Within r2SCAN meta-GGA, Y-site Hf (HfY) in cubic Y2O3 (charge -1, on the Y site with 6 O at 2.25 to 2.33 Å, atom: Y with 6 O at 2.24 to 2.46 Å, 3.5 Å from the defect) is found to have a ground-state q_Bader(Y) of 2.09 e and a Δq_Bader(Y) relative to the pristine bulk of -0.11 e.